Calculated properties

## Rb3TaBr2F6 in C2/m, monoclinic
r2SCAN with spin–orbit coupling results
magnitude of the valence-band spin splitting: 0.00 meV
valence-band spin-splitting strength αv: 0.00 eV Å
conduction-band split-off energy: 0.47 eV
conduction band spin-splitting energy: 0.00 meV
k-linear conduction-band spin-splitting coefficient: 0.00 eV Å